NbRh2 in P63/mmc / N12 / volume 15.0 Å³ per atom